Simulation summary

| compound | system | method | remark | initial-state In 1s binding-energy shift (relative to its element's mean in the defect-free film) [eV] | initial-state In 1s binding-energy shift (relative to the same atom without the defect) [eV] |
|---|---|---|---|---|---|
| a-In₂O₃ | In atom (bonded to 5 O; 2.76 Å from the defect) at interstitial H (charge -1; as H on metal; nearest metals In at 1.9 Å, In at 2.8 Å, In at 2.8 Å, In at 3.1 Å and In at 3.5 Å) | r2SCAN meta-GGA | not checked against measurements; a learned potential made the glass; usually not the lowest form at this charge; without the cell's charged background, about 0.2 eV higher per unit of positive charge; with the core hole its sign may differ | -0.45 | -0.06 |
| amorphous In-Ga oxide (In:Ga = 2:1) | In atom (bonded to 5 O and 1 H; to 6 O without the defect; 2.23 Å from the defect) at an O vacancy holding one H (charge -1; as H on metal; the missing O was bonded to 4 In; nearest metals In at 2.0 Å, In at 2.2 Å, In at 2.4 Å, In at 2.6 Å and Ga at 3.4 Å) | r2SCAN meta-GGA | not checked against measurements; a learned potential made the glass; it may ionize in a larger cell; metals trap two of the electrons, and in HSE06 such forms are almost never as stable as charge +1; includes a lasting rearrangement of the glass; without the cell's charged background, about 0.2 eV higher per unit of positive charge; with the core hole its sign may differ | 0.36 | 0.43 |
| amorphous In-Ga-Zn-O (In:Ga:Zn = 3:1:1) | In atom (bonded to 5 O; 3.69 Å from the defect) at an O vacancy (charge 0; the missing O was bonded to 2 In and 2 Zn; nearest metals Zn at 1.4 Å, Zn at 1.5 Å, In at 2.4 Å, In at 2.6 Å and Zn at 3.6 Å) | r2SCAN meta-GGA | not checked against measurements; a learned potential made the glass; with the core hole its sign may differ | 0.03 | 0.01 |
| amorphous In-Ga-Zn oxide (In:Ga:Zn = 1:4:1) | In atom (bonded to 5 O; 3.48 Å from the defect) at an O vacancy holding one H (charge +1; as H on metal; the missing O was bonded to 1 In and 2 Ga; nearest metals Ga at 2.1 Å, In at 2.5 Å, Ga at 2.6 Å, Ga at 3.2 Å and Ga at 3.4 Å) | r2SCAN meta-GGA | not checked against measurements; a learned potential made the glass; without the cell's charged background, about 0.2 eV higher per unit of positive charge; with the core hole its sign may differ | -0.30 | 0.06 |